Simulation summary

Calculations on the reaction GaCl3(g) → GaCl2* + Cl* (dissociative adsorption; GaCl2 goes to the Al atom and Cl to the N atom) at two bonded surface atoms (bare Al and bare N) on clean AlN(11-20) surface (periodic cell with a 1.07 nm² cross section) with HSE06-D3(BJ)//r2SCAN+rVV10 (remark: its k-points omit Γ, so the gap may be too wide) yield a calculated thin-slab band gap including surface states before the reaction of 4.75 eV, an E_HOMO − E_vac of the slab before the reaction step of -6.55 eV, a position of the initial slab's lowest empty electronic state relative to E_vac of -1.80 eV and a calculated band gap of the thin slab at the transition state (surface states included) of 0.70 eV. Calculations on the first intermediate in the aqueous cleavage of the Si-N bond of SiF3-N(CH3)SiH3 (a cluster model of SiCN) by water (helped by H3PO4) (3 further explicit waters, etchant at 1 mol/L, associative path; at this point: adduct) with ωB97M-V/SMD//B3LYP-D4 yield a Si–N(leaving group) Wiberg bond index of 0.79, an IAO charge on the central Si atom of 1.95 e, a leaving N atom charge (IAO) of -1.02 e and a Wiberg index of the Si–O bond just formed of 0.46. With rev-vdW-DF2, we obtain for CCCHC(C)O adsorbed on the Al/Cu-terminated (001) surface of η2-CuAl, indexed with b < c < a (remark: this method missed its lab check; the surface itself rearranges) a formation energy referenced to gas-phase CH4, H2O and H2 of 7.23 eV. Calculations on the reaction Ge2H6(g) → GeH3* + GeH3* (dissociative adsorption; the two halves go to facing atoms of two dimer rows) at whichever two nearby dimer atoms give the lowest path (bare Si and bare Si) on clean Si(001)-2×1, strained by +1.5% in its plane (2.44 nm² cell) with transition-state theory on HSE06-D3(BJ)//r2SCAN+rVV10 (remark: r2SCAN+rVV10 missed its lab check on barriers; a barrierless path may exist; a spin crossing wasn't calculated; the path was followed in a higher electronic state) yield a common logarithm of the rate constant in s⁻¹ for the adsorbed reactant to cross the barrier at 800 °C of 9.9 and a common logarithm of the rate constant in s⁻¹ for the adsorbed reactant to cross the barrier at 1000 °C of 10.4.